Simulation summary

With r2SCAN+rVV10, we obtain for a free-standing (101) film of 7 cation layers cut from polar orthorhombic (Pca21) HfO2 (polar axis c, bare) (remark: not checked against measurements; it may have no barrier to the lower form; only metastable; the k-mesh can miss a band edge) an ionisation energy (polarization's positive face) of 4.44 eV, an ionisation energy (polarization's negative face) of 6.74 eV, an electron affinity (polarization's positive face) of 1.89 eV, an electron affinity (polarization's negative face) of 4.20 eV and a theoretical band gap (counting any surface states) of 2.5 eV. Calculations on an antipolar o-ZrO₂ (001) film (Pbca, freestanding, 6 cation layers thick) (10.1 × 5.3 × 5.1 Å cell setting, +3% equibiaxial strain, adsorbate-free) with one-shot HSE06 on r2SCAN+rVV10 orbitals and geometries (remark: not checked against measurements; the k-mesh can miss a band edge) yield an ionisation energy (mean of both faces) of 8.72 eV, an electron affinity (mean of both faces) of 3.47 eV and a theoretical band gap (counting any surface states) of 5.2 eV. Calculations on an M-phase (P21/c) Hf₀.₅Zr₀.₅O₂ (100) film with 6 layers of metal ions and vacuum on both sides (Hf and Zr on alternating planes, each surface covered with 2 H₂O per 27 Å² cell) with one-shot HSE06 on r2SCAN+rVV10 orbitals and geometries (remark: not checked against measurements; sensitive to the arrangement of H; the k-mesh can miss a band edge) yield an ionisation energy (mean of both faces) of 7.52 eV, an electron affinity (mean of both faces) of 1.93 eV and a theoretical band gap (counting any surface states) of 5.6 eV.